Zr3TaC2N2 [R-3m], +2% biaxial strain parallel to (0001), zero out-of-plane strain
functional: mTASK
DOS near EF (about ±0.2 eV): 0.275 states/eV per atom

Pt2AuAl [P4/mmm]
functional: DFT-LDA
DOS near EF (about ±0.2 eV): 0.253 states/eV per atom

Hf6CoSe2 [P-62m], +2.4% [1-100] uniaxial strain, lateral dimensions fixed
functional: OFR2
DOS near EF (about ±0.2 eV): 0.535 states/eV per atom

TiTaCo5Pt [Pmm2]
functional: GGA-PBEsol
DOS near EF (about ±0.2 eV): 0.937 states/eV per atom
GH: 147.9 GPa
aggregate Young's modulus Y (VRH): 373.3 GPa
Poisson's ratio (Hill): 0.262
vL (polycrystal): 6.056 km s⁻¹
aggregate shear-wave velocity VS: 3.437 km s⁻¹

Ta2Nb7 [C2/m], pressurized to 2 GPa
functional: GGA-PBEsol
DOS near EF (about ±0.2 eV): 1.398 states/eV per atom

Mn5Fe [Cmmm]
functional: DFT-LDA
DOS near EF (about ±0.2 eV): 1.806 states/eV per atom
DOS spin polarization near EF: -10.98 %
largest atomic spin magnetic moment: 3.396 Bohr magnetons

V2Mn3Al [P4/mmm]
functional: GGA-PBEsol
DOS near EF (about ±0.2 eV): 0.810 states/eV per atom
DOS spin polarization near EF: -76.16 %
largest atomic spin magnetic moment: 0.972 Bohr magnetons

TaPt7 [Fm-3m], lattice fixed to that of TaIr7
functional: DFT-LDA
DOS near EF (about ±0.2 eV): 0.885 states/eV per atom